Calculated properties

* YSc4N5 in I4/m, (100) surface, 7.2 Å film: r2SCAN nearest-neighbor distance averaged over all atoms 2.110 angstrom, separation of the film's two opposite outermost atomic planes 6.332 angstrom, shortest interatomic distance 2.003 angstrom
* CoNi2InSb in P-6m2, (11-20) surface, 4.1 Å film: r2SCAN nearest-neighbor distance averaged over all atoms 2.463 angstrom, separation of the film's two opposite outermost atomic planes 2.554 angstrom, shortest interatomic distance 2.433 angstrom